Task: estimate the hybrid DFT (HSE06) result for CePtSi (I41md, no. 109).
Answer: volume 20.2 Å³ per atom